First-principles data

a-InGaZnO4 obtained at a quenching rate of 270 K ps⁻¹, Ga atom (bonded to 5 O; 3.33 Å from the defect) at an O vacancy holding one H (charge -1; as H on metal; the missing O was bonded to 2 In and 2 Ga; nearest metals Ga at 2.1 Å, In at 2.4 Å, Ga at 2.4 Å, In at 2.8 Å and In at 3.2 Å)
functional: LAK on r²SCAN geometries
remark: such values missed their lab check; a learned potential made the glass; it may ionize in a larger cell; metals trap two of the electrons, and in HSE06 such forms are almost never as stable as charge +1; includes a lasting rearrangement of the glass
⁷¹Ga NMR quadrupolar coupling parameter C_Q: 15.6 MHz